First-principles data

1. nickel(II) selenide [#131]: PBEsol mean density of states in a window of roughly ±0.4 eV centred on E_F 0.766 states/eV per atom, highest zone-center phonon frequency of the computed cell 316.2 cm-1
2. InB3P2As2 [#156]: r2SCAN lowest ω_opt(Γ) (< 0 if imaginary) 33.91 cm-1
3. BaSr2CaO4 (barium strontium calcium oxide) [#65], -2.4% equibiaxial strain in (001): r2SCAN unit-cell edge length a 7.156 angstrom, lattice parameter b 10.09 angstrom, c lattice constant 3.708 angstrom, density ρ 5.169 g/cm³, mean nearest-neighbor separation 2.483 angstrom, shortest Ba–neighbor distance in the first coordination shell 2.642 angstrom
4. Fe2Co3Ge (iron cobalt germanide) [#164], -3% [0001] uniaxial strain, lateral dimensions fixed: rev-vdW-DF2 mean density of states in a window of roughly ±0.2 eV centred on E_F 0.942 states/eV per atom, spin polarisation near the Fermi level -60.41 %, largest atomic spin magnetic moment 2.716 μB
5. Tl2CdPbBr6 (thallium cadmium lead bromide) [#146], constrained to the Tl2SrPbBr6 lattice: HSE06 calculated bandgap energy 3.11 eV
6. RhCu2Zn3 [P4/mmm]: HISS mean density of states in a window of roughly ±0.2 eV centred on E_F 0.210 states/eV per atom
7. BeCd2O3 (beryllium cadmium oxide) [#44]: MACE-MPA-0 (machine-learned potential) ΔH_f -1.59 eV/atom
8. Au-Pd-Sn compound AuPdSn [#44]: MACE-MPA-0 (machine-learned potential) cell volume per atom 20.8 Å^3/atom
9. NbPS [#71]: optB88-vdW mean density of states in a window of roughly ±0.2 eV centred on E_F 0.655 states/eV per atom
10. BeScAlSe4 (beryllium scandium aluminum selenide) [#82]: BEEF-vdW C13 32.82 GPa, C33 48.54 GPa, C44 24.09 GPa, Poisson's ratio ν_H in the Hill approximation 0.315, longitudinal sound speed in the polycrystalline material 4.035 km/s, polycrystalline transverse sound velocity 2.099 km/s
11. TiPtSi (titanium platinum silicide) [#216]: PBEsol+DMFT largest long-lived d-shell local moment in the paramagnetic state 0.000 μB, largest instantaneous d-shell magnetic moment 1.574 μB
12. CaYAgSe3 [Cmcm]: PET-MAD-S 1.6+D3(BJ) (machine-learned potential) lowest ω_opt(Γ) (< 0 if imaginary) 44.07 cm-1
13. La3AuAl3Si2 (lanthanum gold aluminum silicide) [#189]: PBEsol cell volume per atom 21.9 Å^3/atom
14. LuRhF6 (lutetium rhodium fluoride) [#148]: PET-MAD-S 1.6+D3(BJ) (machine-learned potential) bulk modulus K 24 GPa
15. epsilon-dititanium nitride: HISS calculated bandgap energy 0.00 eV
16. NaCu3SSe [P3m1]: PET-OMAD-S (machine-learned potential) (remark: without LO-TO splitting) ω_max(Γ) 414 cm-1
17. La3GaO (lanthanum gallium oxide) [#221]: PBEsol (remark: without LO-TO splitting) ω_max(Γ) 388 cm-1
18. w-BN [P63mc], +1% biaxial strain in the (11-20) plane: r²SCAN+D3(BJ) calculated bandgap energy 5.68 eV [measured: unstrained BN (phase not stated): band gap 6.0 eV]
19. iron diboride [#62]: PBEsol (remark: without LO-TO splitting) ω_max(Γ) 943 cm-1
20. CuZn2Si (copper zinc silicide) [#25], constrained to the CuZn2Al lattice: LDA mean density of states in a window of roughly ±0.2 eV centred on E_F 0.331 states/eV per atom
21. Ca2SnF8 (calcium tin fluoride) [#12], [010], [001] shear strain component = +2.25%: vdW-DF strain energy E_s 0.256 meV/atom, shear component of the stress tensor 0.241 GPa
22. CsCaCO3F [P-6m2]: LDA average electron effective mass 0.51 m0
23. NaLi2BrI2 [I4/mmm], at 2 GPa: AM05 cell volume per atom 24.7 Å^3/atom
24. SrCuAgSiSSe3 [P1]: PBEsol (remark: without LO-TO splitting) ω_max(Γ) 482 cm-1